hydroxylated m-HfO2(-111) surface with terminal OH, bridging OH and H2O coverages of 2.3, 2.3 and 2.3 nm⁻², O atom (bonded to C, and to Hf of the surface) of intact adsorbed HCOOH, adsorbed at a surface density of 0.76 × 10¹⁴ per cm² | r2SCAN ΔSCF on r2SCAN+rVV10 geometries (remark: its lab check passed, but had no case like this; at best metastable, as a reacted form is lower) | core-level O 1s binding energy (from the vacuum level of the adsorbate-free surface, calibrated to one measured line): 537.40 eV | core-level O 1s binding-energy shift (relative to the substrate's own line): 2.66 eV | initial-state part of the O 1s shift (relative to the substrate's own line): 1.37 eV | final-state (screening) part of the O 1s shift (relative to the substrate's own line): 1.29 eV